Simulation summary

CdHgSSe [P3m1] by DFT-PBE -> E_form -0.4 eV per atom
cubic TiBaO₃ [No. 221] by DFT-PBE (remark: doubtful: it includes the strain energy of another functional's geometry) -> E_form -3.1 eV per atom; vs observed: TiBaO3 (P4mm): formation enthalpy -1659.8 kJ/mol (298 K)
ordered Na₀.₅Li₀.₅LaTi₂O₆ [No. 1] by DFT-r2SCAN (remark: doubtful: it includes the strain energy of another functional's geometry) -> E_form -3.3 eV per atom
Ta₂ScYO₈ [No. 3] by DFT-PBE (remark: doubtful: it includes the strain energy of another functional's geometry) -> E_form -3.4 eV per atom
Al₄Ga₄Ni₄Gd [No. 139] by PBE+U -> E_form -0.5 eV per atom
InS [No. 225] by DFT (LDA) -> E_form -0.6 eV per atom; vs observed: InS (Pnnm): formation enthalpy -138.1 kJ/mol (298.15 K)
ordered In₀.₇₅Ga₀.₂₅As [No. 215] by DFT (LDA) -> E_form -0.2 eV per atom
ordered Ba₀.₅Ca₀.₅SnO₃ [No. 225] by DFT-PBE -> E_form -2.1 eV per atom